Computed values

Si dangling bond (backed by two Si and one O) near the interface of SiO2 on Si(001) under 1.5% biaxial compression, 0.7 Å into the Si from interface 2, total charge 0, reaction: Si• + H2 → Si-H + H
functional: LC-ωPBE
remark: one path at one site in one model; the same calculation in HSE06 missed its lab check
total-energy change from separated reactants to separated products: 1.13 eV